Computed values

[DFT (PBEsol)] NiBiTe(11-20) surface [P3m1, trigonal], slab thickness = 8.0 Å: surface energy = 0.76 J/m2
[hybrid DFT (HSE06)] Cs3RbBr4F4 [Amm2, orthorhombic]: shear modulus (Hill average) = 6.42 GPa, Young's modulus (Hill average) = 17.09 GPa, energy of mixing from RbBrF and CsBrF in the I4/mmm structure = 4.101 meV/atom, Poisson's ratio (Hill average) = 0.332, longitudinal speed of sound in a polycrystal = 2.540 km/s, transverse speed of sound in a polycrystal = 1.275 km/s
[DFT (r2SCAN)] Na2AgSbBr6 [R3, rhombohedral], neutral v_{Ag}, 40-atom supercell, referenced to the pure elements: defect formation energy = 0.93 eV
[hybrid DFT (HSE06)] PtPd3Cu3 [R-3]: density of states within about 0.4 eV of the Fermi level = 0.552 states/eV per atom
[hybrid DFT (HSE06)] La3NPSb(001) surface [P21/m, monoclinic], slab thickness = 9.2 Å: ionization energy = 2.98 eV
[r2SCAN+rVV10] HfCl2Br2 [P2/c, monoclinic], vanadium-on-Hf substitution, sublattice concentration 1/6: calculated widest gap near the Fermi level = 0.747 eV, calculated gap between filled and empty levels = 0.690 eV
[hybrid DFT (HSE06)] Y4AsP2Se [P2/m, monoclinic], Te_{Se}, sublattice concentration 1/4: substitution energy = 1.19 eV
[hybrid DFT (HSE06)] ZrIn6 [Fm-3m], neutral H interstitial, 28-atom cell: density of states within about 0.4 eV of the Fermi level = 0.458 states/eV per atom
[MS-PBEl] Ag2Ta2Se5S [Cm, monoclinic]: density of states within about 0.4 eV of the Fermi level = 0.080 states/eV per atom
[DFT (PBEsol)] SrNb2O6 [P-31m, trigonal]: shear modulus (Hill average) = 42.50 GPa, Young's modulus (Hill average) = 111.8 GPa, elastic constant C11 = 233.5 GPa, elastic constant C12 = 128.0 GPa, elastic constant C13 = 54.64 GPa, elastic constant C33 = 96.77 GPa
[MACE-MPA-0 (machine-learned potential)] InGa2BAs4 [Cm]: shear modulus (Hill average) = 29.21 GPa, Young's modulus (Hill average) = 76.03 GPa, Poisson's ratio (Hill average) = 0.301, Vickers hardness (empirical estimate) = 4.411 GPa, longitudinal speed of sound in a polycrystal = 4.455 km/s, transverse speed of sound in a polycrystal = 2.376 km/s
[hybrid DFT (HSE06)] CoPt2Ni(100) surface [I4/mmm, tetragonal], slab thickness = 9.4 Å: calculated band gap = 0.00 eV
[MS2] TiAuAl2 [P4/mmm, tetragonal], Zr_{Ti}, with 25% zirconium: density of states within about 0.4 eV of the Fermi level = 0.445 states/eV per atom
[DFT (PBEsol)] SrAg3Ga [I4mm, tetragonal], neutral v_{Ga}, 25-atom supercell, referenced to the pure elements: defect formation energy = 0.12 eV
[HSEsol] AuAlClBr3, Se_{Br} (site 2 of 3) in a sheet, sublattice concentration 1/18: calculated widest gap near the Fermi level = 2.560 eV, calculated gap between filled and empty levels = 1.776 eV, net spin moment of the cell = 1 μB, largest spin moment on one atom = 0.435 μB
[DFT (r2SCAN)] ZrNb4CrC6 [P2/m, monoclinic], neutral Zr_{Nb} (site 2 of 2), 24-atom supercell, referenced to the pure elements (remark: not the ground state; doubtful): defect formation energy = -0.47 eV